Calculated properties

| Compound | System | Functional | Remark | Result |
|---|---|---|---|---|
| pair of (001) TiN electrodes separated by amorphous HfO$_{2}$ and amorphous SiO$_{2}$ (stack enriched in O by 1.7 atoms/nm²) | O atom (bonded to 1 Ti at 1.96 Å and 2 Hf at 2.00 to 2.13 Å; 2.7 Å from the defect's centre; 1.9 Å into the amorphous HfO2 from the electrode's outer plane) at interstitial F (1.8 Å into the amorphous HfO2 from the electrode's outer plane) in a stack | r2SCAN ΔSCF | atoms' shifts narrowly missed their lab check; one small model of the interface; includes a wider rearrangement of the stack; the shift's zero is unsure by a few tenths of an eV | E$_{B}$(O 1s) − ⟨E$_{B}$⟩(O 1s in defect-free amorphous HfO$_{2}$, 3–5.5 Å from the metal) -0.92 eV |
| amorphous In-Zn oxide (In:Zn = 2:1) | Zn atom (neighbours O at 1.90, 1.94, 1.95 and 2.07 Å; nearest metal In at 2.97 Å; 4.34 Å from the defect) at interstitial H (charge 0; as H on metal; nearest metals Zn at 1.7 Å, In at 2.1 Å, Zn at 3.0 Å, Zn at 3.3 Å and In at 3.4 Å) | r2SCAN | a learned potential made the glass; the structure isn't a minimum in HSE06; this form is never the stable one in HSE06 | s contribution to the local spin moment in the PAW sphere 0.000 electrons; p component of the local spin magnetization in the PAW sphere 0.007 electrons; d-orbital spin population in the atom's PAW sphere 0.016 electrons |
| gas-phase reaction HCl + Si(NH2)4 → NH3 + SiCl(NH2)3 | second reactant: a molecular model of an amino group; surface modeled: silicon nitride | ωB97X-D3(BJ) | - | TS entropy at 298 K and 1 bar relative to separated reactants (singlet pathway, step 2 of 2) -136.7 J/(mol K); ZPE(TS) − ΣZPE(separated reactants) for step 2 of 2 on the singlet path 20.5 kJ mol⁻¹ |
| dissociative electron attachment to gas-phase BH(CO) yielding H⁻ and B(CO) | - | r2SCAN-D4//ωB97X-D3(BJ) | not checked against measurements | thermochemical threshold E$_{th}$(0 K) 3.53 eV |
| polar orthorhombic (space group No. 29) ZrO$_{2}$ with Sc on 6.25% of cation sites, compensating V_O on 1.56% and uncompensated V_O on 1.56% of O sites | stress-free, Zr$_{30}$Sc$_{2}$O$_{62}$ SQS supercell, one configuration | r2SCAN+rVV10 | - | volume per cation 33.80 Å^3; mean polar shift of the anions from ideal fluorite positions 0.273 angstrom |
| layered hexagonal AlN doped with 16.7 cat% La, held flat | wz (0001) in-plane lattice, ε$_{∥}$ = +1%, 1 SQS, Al$_{40}$La$_{8}$N$_{48}$ | r2SCAN+rVV10 | - | effective CN of Al 3.5; mean bond length around Al 1.865 angstrom; effective CN of La 4.0; mean bond length around La 2.324 angstrom; effective CN of N 3.0; mean bond length around N 1.864 angstrom |
| 5-layer stack of WS2 in AbA BcB CaC AcA CbC stacking | site letters run upward through the stack, cations lowercase and anions uppercase | optB86b-vdW | not checked against measurements | out-of-plane distance between the interfacial atomic planes of layers 1 and 2 from the bottom 3.067 angstrom; out-of-plane distance between the interfacial atomic planes of layers 2 and 3 from the bottom 3.066 angstrom; out-of-plane distance between the interfacial atomic planes of layers 3 and 4 from the bottom 3.074 angstrom; out-of-plane distance between the interfacial atomic planes of layers 4 and 5 from the bottom 3.068 angstrom |
| silicon-doped, cation-deficient Al$_{0.67}$Sc$_{0.33}$N, hexagonal BN-like polymorph with planarity enforced, 18.8% dopant and 6.25% compensating vacancies on cation sites | stress-free, Al$_{20}$Sc$_{16}$Si$_{9}$N$_{48}$ SQS supercell, one configuration | r2SCAN+rVV10 | not checked against measurements | energy referenced to the wurtzite polymorph 115.0 meV per formula unit |
| C$_{2}$H$_{6}$_ads on molybdenum (110) | - | detailed balance with unit sticking on rev-vdW-DF2 | this method missed its lab check on binding energies | desorption rate constant at 200 °C, log10(k/s⁻¹) 11.6; desorption rate constant at 300 °C, log10(k/s⁻¹) 12.0; desorption rate constant at 400 °C, log10(k/s⁻¹) 12.2 |
| wurtzite Al$_{0.75}$Sc$_{0.25}$N doped with 8.33% B on the cation sites | (0001) growth plane, +1% biaxial strain, disorder represented by a single quasi-random Al$_{32}$Sc$_{12}$B$_{4}$N$_{48}$ supercell | r2SCAN | the same calculation in r2SCAN+rVV10 missed its lab check | square of the thickness-mode electromechanical coupling factor k$_{t}$ 19.1 % |
| gaseous Ta(CH2Ph)Cl4⁻ | doublet, anion of: (benzyl)tetrachlorotantalum | ωB97X-D3(BJ) | - | Ta partial atomic charge (Hirshfeld) 0.45 e; Hirshfeld charge on the benzyl ligand -0.33 e; algebraically smallest Hirshfeld charge of an individual chlorine atom -0.31 e; maximum Cl partial atomic charge (Hirshfeld) -0.22 e; Hirshfeld spin population on the Ta atom 0.78; Hirshfeld spin population on the benzyl ligand 0.05 |
| free pair of neutral hydrogen and arsenic atoms | lowest-energy electronic solution found, vs. two non-interacting atoms | scalar-relativistic MP2 | not checked against measurements | interaction potential at an internuclear distance of 0.25 Å 430.8 eV; interaction potential at an internuclear distance of 0.3 Å 280.9 eV; interaction potential at an internuclear distance of 0.35 Å 192.9 eV; interaction potential at an internuclear distance of 0.4 Å 138.3 eV; interaction potential at an internuclear distance of 0.45 Å 102.5 eV; interaction potential at an internuclear distance of 0.5 Å 77.70 eV |